DFT results

| Formula | System | Theory | Remark | Result |
|---|---|---|---|---|
| amorphous SiO2 with 1.4 free OH per nm² | etch step (*O)2SiF2 + Cl2(g) → (*O)SiClF2 + *OCl (Cl2 breaking the Si-O back bond; once the site has reacted with 1 HF), at the Si that starts bonded to F at 1.58, F at 1.58, O at 1.59 and O at 1.61 Å, whose 1.61 Å bond breaks, 1.45 nm² cell | r²SCAN+rVV10 | one patch of a glass that a learned potential made; one site of one small amorphous model; the surface is metastable, as it has a lower form | calculated gap of the thin slab with its surface states (before the step) 6.00 eV |
| H/Ge(110) at a coverage of one H on every top-layer Ge atom | etch step (*Ge)(*GeH)2GeF + F2(g) → (*Ge)(*GeH)GeF2 + *GeHF (F2 breaking the Ge-Ge chain bond), simulation box with 1.36 nm² in-plane area | HSE06-D3(BJ)//r²SCAN+rVV10 | its k-points omit Γ, so the gap may be too wide | calculated gap of the thin slab with its surface states (before the step) 2.48 eV; highest occupied level of the slab (before the step, relative to vacuum) -5.36 eV; lowest unoccupied level of the slab (before the step, relative to vacuum) -2.88 eV |
| bare β-Si3N4(0001) slab | etch step *NH2 + *NH → *N + NH3(g) (NH3 forming from NH2 and a neighbouring NH; once the site has reacted with 3 HBr), simulation box with 1.50 nm² in-plane area | HSE06-D3(BJ)//r²SCAN+rVV10 | the initial surface may have a lower form; the surface is metastable, as it has a lower form | calculated gap of the thin slab with its surface states (before the step) 3.31 eV; highest occupied level of the slab (before the step, relative to vacuum) -6.49 eV; lowest unoccupied level of the slab (before the step, relative to vacuum) -3.19 eV |
| H:Si(100)-2×1 with both atoms of every dimer singly terminated | reaction Si-H* + MgCp2 → Si-C5H5* + MgH(C5H5) (ligand's swap with surface hydrogen), simulation box cross-sectional area: 1.18 nm2 | HSE06-D3(BJ)//r²SCAN+rVV10 | its k-points omit Γ, so the gap may be too wide | calculated gap of the thin slab with its surface states (before the step) 2.12 eV; highest occupied level of the slab (before the step, relative to vacuum) -5.50 eV; lowest unoccupied level of the slab (before the step, relative to vacuum) -3.38 eV; calculated gap of the thin slab with its surface states (at the transition state) 2.07 eV; calculated gap of the thin slab with its surface states (after the step, with any gaseous product gone) 2.12 eV; highest occupied level of the slab (after the step, with any gaseous product gone, relative to vacuum) -5.42 eV |